Computed values

Crystal; Symmetry; System; Method; Remark; Result
CaIrO4; C2/c; -; MACE-MPA-0 (machine-learned potential); -; E_form -1.6 eV per atom
ScPd2Sn; P63/mmc; (10-10) surface, 7.7 Å film; hybrid DFT (HSE06); doubtful: it includes the strain energy of another functional's geometry; surface energy σ 1.6 J/m2